Computed values

crystal, system, functional, remark, smallest bond length d(As–Ga) [Å], longest As–Ga bond length [Å], internuclear distance of the arsenic-arsenic bond [Å]
clean (110) surface of GaAs, "surface As atom (bonded to 3 Ga and As; 0.2 Å below the adsorbate-free surface's top heavy atom) beside reacted N2O (split into N2 (with no bond to the surface) and O (on Ga)), adsorbate coverage of 0.74 per nm²", r²SCAN+rVV10, other products may be lower, 2.48, 2.50, 2.64